First-principles data

[r2SCAN with independent particles and HSE06's gap, at 589 nm] Mg₃Te₂Se (Cmc2₁): birefringence at 589 nm, if that lies below the direct gap = 0.026, refractive index at 589 nm, if that lies below the direct gap = 2.35
[r2SCAN with independent particles and HSE06's gap, at 589 nm] K₅AsS₄Br₂ (Amm2): birefringence at 589 nm, if that lies below the direct gap = 0.005, refractive index at 589 nm, if that lies below the direct gap = 1.82
[r2SCAN with independent particles and HSE06's gap, at 589 nm] ScGaO₃ (P6₃cm): birefringence at 589 nm, if that lies below the direct gap = 0.021, refractive index at 589 nm, if that lies below the direct gap = 2.00
[r2SCAN with independent particles and HSE06's gap, at 589 nm] barite-type BaSeO₄: birefringence at 589 nm, if that lies below the direct gap = 0.033, refractive index at 589 nm, if that lies below the direct gap = 1.75
[r2SCAN with independent particles and HSE06's gap, at 589 nm] KYGe2O6 (C2/c): birefringence at 589 nm, if that lies below the direct gap = 0.037, refractive index at 589 nm, if that lies below the direct gap = 1.74
[r2SCAN with independent particles and G0W0's gap, at 589 nm] Mg₃ZnTe₄ (P4̄3m): birefringence at 589 nm, if that lies below the direct gap = 0.000, refractive index at 589 nm, if that lies below the direct gap = 2.37
[r2SCAN with independent particles and HSE06's gap, at 589 nm] hexagonal La2O3 (P-3m1): birefringence at 589 nm, if that lies below the direct gap = 0.026, refractive index at 589 nm, if that lies below the direct gap = 2.08
[an independent-particle absorption spectrum (r2SCAN, shifted to HSE06's gap)] Sr2La2O5 (Cmce): birefringence at 589 nm, if that lies below the direct gap = 0.038, refractive index at 589 nm, if that lies below the direct gap = 2.03, theoretical height of the onset of absorption above the band gap = 0.12 eV, birefringence at 589 nm = 0.038, refractive index at 589 nm = 2.034